cubic Zr$_2$AgZn (space group Fm$\bar{3}$m) was studied in r²SCAN, where its maximum magnetic moment on an individual atom equals 0.36 μB, its J$_s$ equals 0.00 T, its absolute spin polarisation at the Fermi level equals 0.00 % and its energy gain of the FM state over the most stable alternative spin configuration equals -6 meV per magnetic atom.
β-Li$_3$VO$_4$ (gap: G0W0) was studied in the Bethe-Salpeter equation (on r2SCAN's bands), where its Bethe-Salpeter binding energy E$_b$ of the first singlet exciton equals 2.835 eV, its energy of the first bright exciton relative to the lowest singlet exciton equals 328 meV, its energy of the first non-dark singlet exciton relative to the lowest singlet equals 319 meV, its total oscillator strength of the lowest bright exciton equals 0.24 per nm³, its lowest bright exciton oscillator strength for optimally polarised light equals 0.7 per nm³ and its exciton singlet–triplet splitting equals 363.0 meV.
The (101) surface plane of monoclinic Rh$_5$Bi$_8$ (space group C2/m) was studied in r2SCAN+rVV10, where its E$_{vac}$ − E$_F$ equals 4.26 eV.
Within r2SCAN+rVV10, the (010) surface plane of monoclinic GaTi$_2$VO$_8$ (space group Pc) (atoms: as cut) is found to have an E$_{vac}$ − E$_{VBM}$ (semilocal DFT) of 6.99 eV and an E$_{vac}$ − E$_{CBM}$ (semilocal DFT) of 4.77 eV.
orthorhombic SrRuO$_3$ (space group C222$_1$) was studied in r²SCAN, where its magnetic moment per atom equals 0.00 μ_B/atom. As measured, SrRuO3 (orthorhombic perovskite, Pnma) has a saturation moment per atom of 0.28 μB.
Within r2SCAN+rVV10, tetragonal Li$_{11}$Hg$_4$Sn$_4$SbTe$_{20}$ (space group I$\bar{4}$) is found to have a bulk modulus B of 27 GPa.
The (100) surface plane of orthorhombic HfSn$_4$O$_{10}$ (space group Pmma) was studied in r²SCAN, where its ionization potential equals 7.67 eV.
trigonal Ho$_2$ScHfRe$_6$Ir$_2$ (space group P3m1) was studied in r²SCAN (remark: 4f moments left out), where its magnetic moment per atom equals 0.00 μ_B/atom.
orthorhombic Ti$_2$NiPd$_5$ (space group Cmcm) was studied in r²SCAN, where its shear modulus of elasticity equals 91 GPa and its Young's modulus equals 237 GPa.
CuNbSe2 (space group Pbca) was studied in HSE06, where its calculated energy band gap equals 0.29 eV.
Within the study of doping limits (r2SCAN, against HSE06's band edges), trigonal ordered AgIn$_{0.5}$Al$_{0.5}$O$_2$ (space group P$\bar{3}$m1) is found to have an n-type doping limit below the CBM of 0.45 eV and a p-type pinning energy relative to the VBM of -0.55 eV.
Within r²SCAN, hexagonal Sr$_2$Th$_3$Si$_3$C (space group P6$_3$/mcm) is found to have a bulk modulus B of 66 GPa.
Within r2SCAN+rVV10, Ba2YO3 (space group P-3m1) is found to have a ΔH$_f$ of -2.98 eV/atom.
orthorhombic TiV$_2$Tc$_2$Ru (space group Cmmm) was studied in r²SCAN, where its D$_{calc}$ equals 8.92 g/cm³, its energy above the convex hull of competing phases equals 38 meV atom⁻¹, its atomisation energy per atom equals 6.02 eV/atom and its total density of states (TDOS) at E$_F$ equals 0.28 per eV per atom.
trigonal CdP$_2$O$_6$N$_2$H$_6$ (space group P3) was studied in r2SCAN+D4, where its shear modulus of elasticity equals 23 GPa and its Young's modulus equals 59 GPa.
orthorhombic Ca$_4$SiS$_2$ (space group Cmcm) was studied in r²SCAN, where its magnetic moment per atom equals 0.00 μ_B/atom.
Within r²SCAN, the (100) surface plane of orthorhombic Ni$_6$IrZn$_3$Ga$_2$ (space group Pmmm) (spin-unpolarized) is found to have a γ$_{surf}$ of 1.80 J/m2.
Within r²SCAN, the (102) surface plane of tetragonal BaPd$_4$AlSi$_2$ (space group P4/mmm) is found to have an E$_{vac}$ − E$_F$ of 3.81 eV.
Within r²SCAN, cubic NiZnSb (space group F$\bar{4}$3m) is found to have a shear modulus of elasticity of 41 GPa and a Young's modulus of 110 GPa.
Within r²SCAN, the (001) surface plane of monoclinic Sr$_3$GeI$_2$ (space group C2/m) is found to have a γ$_{surf}$ of 0.27 J/m2.
triclinic CuIn$_4$Nb$_5$O$_{20}$ (space group P$\bar{1}$) was studied in HSE06, where its calculated energy band gap equals 1.84 eV.
tetragonal Ba$_2$TeCl$_2$ (space group I4/mmm) was studied in r2SCAN+rVV10, where its bulk modulus B equals 30 GPa.
orthorhombic ZnBeS$_2$ (space group Pna2$_1$) was studied in HSE06, where its calculated energy band gap equals 4.65 eV.
orthorhombic ordered BeTe$_{0.25}$Se$_{0.75}$ (space group Pmn2$_1$) was studied in a search for surface states (r2SCAN+rVV10) (remark: may differ on a face or cut of like energy), where its surface band gap (semilocal DFT) equals 3.00 eV.